According to r²SCAN, In6IrO12 (space group R-3) has a computed least direct gap slope with log volume of -0.14 eV, a log moment slope with log volume of 0.16 and a hydrostatic bulk modulus of 170 GPa.
According to r²SCAN, Y3CuAl3Si2 (space group P-62m) has a bulk modulus of 93 GPa.
According to r²SCAN, CeCo9Ge4 (space group I4/mcm) has an electrons per atom (filled shells, Ge 4s) of 1.4, a band centre from the Fermi level (filled shells, Ge 4s) of -9.62 eV, an electrons per atom (filled shells, Ge 4p) of 3.1 and a band centre from the Fermi level (filled shells, Ge 4p) of -4.12 eV.
At the r²SCAN level, Y3PdCu2 (space group Cmmm) shows a bulk modulus of 81 GPa.